First-principles data

## *Ru(CH$_{2}$CHCHCH$_{2}$) → *Ru + *CH$_{2}$CHCHCH$_{2}$ on Ru(10$\bar{1}$1)
RPBE//rev-vdW-DF2 results
remark: this method puts whole depositions too far uphill
energy change of the surface reaction, each species adsorbed on its own: 0.08 eV

## reaction Mo(C2H5)Cp2Cl* → MoCp2Cl* + C2H5* on Mo(110)
rev-vdW-DF2 results
remark: this method puts whole depositions too far uphill
energy change of the surface reaction, each species adsorbed on its own: -0.62 eV